First-principles data

compound & space group & case & theory & remark & result \\
\hline
V5Ru2 & C2/m, no. 12 & (100)-oriented surface, slab thickness = 13.9 Å & BEEF-vdW & - & electronic density of states near the Fermi level (within about 0.2 eV) 0.956 states/eV per atom \\
NbMo3S8 & Cm & sheet, 2 layers & r2SCAN & - & electronic density of states near the Fermi level (within about 0.2 eV) 0.281 states/eV per atom \\
TiPtSi2 & Pmn21, no. 31 & (010)-oriented surface, slab thickness = 16.7 Å & r2SCAN+SOC & - & electronic density of states near the Fermi level (within about 0.2 eV) 0.544 states/eV per atom \\
MgPd2Ga & Fm-3m, no. 225 & (110)-oriented surface, slab thickness = 6.5 Å & PBEsol & - & electronic density of states near the Fermi level (within about 0.2 eV) 0.407 states/eV per atom \\
AuAgIn & I4mm & (110) surface, 6.7 Å film & r2SCAN & doubtful & electronic density of states near the Fermi level (within about 0.2 eV) 0.353 states/eV per atom \\
SrPd2GaSi & P4/nmm & (100) surface, 8.6 Å film & r2SCAN & doubtful & electronic density of states near the Fermi level (within about 0.2 eV) 0.587 states/eV per atom \\
Ni3InAl2 & P4/mmm, no. 123 & - & r2SCAN+rVV10 & - & electronic density of states near the Fermi level (within about 0.2 eV) 0.357 states/eV per atom \\
Mg2Pt & I4/mcm, no. 140 & (101)-oriented surface, slab thickness = 18.9 Å & LDA & doubtful & electronic density of states near the Fermi level (within about 0.2 eV) 0.338 states/eV per atom \\
Hf6GaP2 & P-62m, no. 189 & - & r2SCAN+SOC & - & electronic density of states near the Fermi level (within about 0.2 eV) 0.254 states/eV per atom \\
ZrPd2Ag & P4/mmm, no. 123 & (110)-oriented surface, slab thickness = 7.3 Å & PBEsol & - & electronic density of states near the Fermi level (within about 0.2 eV) 0.403 states/eV per atom \\
CaMg5La4 & P4/mmm, no. 123 & (110)-oriented surface, slab thickness = 11.1 Å & PBEsol & doubtful & electronic density of states near the Fermi level (within about 0.2 eV) 1.031 states/eV per atom \\
Hf3C2 & R-3m & - & MS-PBEl & - & electronic density of states near the Fermi level (within about 0.2 eV) 0.471 states/eV per atom \\
Ti3WIr2 & P4/mmm & - & HSE06 & - & electronic density of states near the Fermi level (within about 0.2 eV) 0.492 states/eV per atom \\
V2MoMn & F-43m, no. 216 & - & r2SCAN & - & electronic density of states near the Fermi level (within about 0.2 eV) 0.560 states/eV per atom; mean magnitude of the group velocity on the Fermi surface 4.819 10⁵ m/s \\
RhPd8 & I4/mmm, no. 139 & (100)-oriented surface, slab thickness = 8.2 Å & r2SCAN & - & electronic density of states near the Fermi level (within about 0.2 eV) 2.249 states/eV per atom \\
Nb5Ga3 & I4/mcm, no. 140 & (101)-oriented surface, slab thickness = 4.5 Å & r2SCAN+SOC & - & electronic density of states near the Fermi level (within about 0.2 eV) 0.772 states/eV per atom \\
AmP & Fm-3m & (001) surface, 8.4 Å film & PBEsol & doubtful & electronic density of states near the Fermi level (within about 0.2 eV) 1.419 states/eV per atom \\
Zr5Ga3 & - & (101) film, about 7 Å thick, with Si for the outermost Ga & N12 & - & electronic density of states near the Fermi level (within about 0.2 eV) 1.168 states/eV per atom \\
Co2NiAl3 & P3m1, no. 156 & (11-20)-oriented surface, slab thickness = 5.4 Å & PBEsol & - & electronic density of states near the Fermi level (within about 0.2 eV) 0.747 states/eV per atom; spin polarisation of the electronic states near the Fermi level -32.69 %; maximum local spin moment 1.611 Bohr magnetons \\
TaRhAl2 & P4/mmm, no. 123 & - & PBEsol & - & electronic density of states near the Fermi level (within about 0.2 eV) 0.322 states/eV per atom; modulus of rigidity (Hill average) 92.30 GPa; Young's modulus (Voigt–Reuss–Hill average) 237.2 GPa; C11 327.9 GPa; C12 100.1 GPa; C13 144.5 GPa \\
Ti3Ga & Pmmn, no. 59 & (100)-oriented surface, slab thickness = 4.6 Å & r2SCAN & - & electronic density of states near the Fermi level (within about 0.2 eV) 1.599 states/eV per atom \\
Sc5Fe & C2/m, no. 12 & - & r2SCAN+rVV10 & - & electronic density of states near the Fermi level (within about 0.2 eV) 1.048 states/eV per atom \\
MgTi & P4/nmm, no. 129 & (101)-oriented surface, slab thickness = 16.4 Å & r2SCAN & - & electronic density of states near the Fermi level (within about 0.2 eV) 0.665 states/eV per atom \\
Sc6Au5Ga & Cmmm, no. 65 & (010)-oriented surface, slab thickness = 7.1 Å & optB88-vdW & doubtful & electronic density of states near the Fermi level (within about 0.2 eV) 0.916 states/eV per atom \\
TaNb4Mo5 & P4/mmm, no. 123 & - & r2SCAN+SOC & - & electronic density of states near the Fermi level (within about 0.2 eV) 0.622 states/eV per atom \\
LaPdGa & P-62m, no. 189 & - & MS-B86bl & - & electronic density of states near the Fermi level (within about 0.2 eV) 0.648 states/eV per atom \\
Ta5Ga3 & - & (100) film, about 10 Å thick, with In for the outermost Ga & PBEsol & - & electronic density of states near the Fermi level (within about 0.2 eV) 0.792 states/eV per atom \\
La3Y2 & R-3m & - & HSEsol & - & electronic density of states near the Fermi level (within about 0.2 eV) 1.032 states/eV per atom \\
Zr5AgIn4 & P4/mmm, no. 123 & - & mBEEF & - & electronic density of states near the Fermi level (within about 0.2 eV) 0.614 states/eV per atom \\
HfZr2N & Cmc21 & - & r2SCAN & - & electronic density of states near the Fermi level (within about 0.2 eV) 0.590 states/eV per atom \\
Au3Ag5 & I-4m2, no. 119 & (100)-oriented surface, slab thickness = 4.1 Å & HISS & - & electronic density of states near the Fermi level (within about 0.2 eV) 0.230 states/eV per atom \\
Zr5In & Cmmm, no. 65 & (010)-oriented surface, slab thickness = 20.4 Å & LDA & - & electronic density of states near the Fermi level (within about 0.2 eV) 1.374 states/eV per atom \\